Simulation summary

Cu4Al2InGaO8 (space group No. 12) by RPA@r²SCAN -> energy of mixing from Cu2AlGaO4 and Cu2AlInO4 in the P2/m structure 12.34 meV/atom